Simulation summary

compound  space group  case  functional  result
YLuN$_2$  P$\bar{3}$m1  -  PET-OMAD-S (machine-learned potential)  formation energy per atom -1.75 eV per atom
CoAl$_3$  P6$_3$/mmc  (0001)-oriented surface, thickness t = 15.0 Å  PET-OMat-S (machine-learned potential)  E$_{surf}$ 1.29 J/m2
Ti4MoN4  I4/m  (100) surface, 6.6 Å film  HISS  DOS near E$_F$ (about ±0.2 eV) 0.310 states/eV per atom
SrNi2Si2N  I4/mmm  (100) surface, 7.6 Å film  HSE  calculated band gap 0.00 eV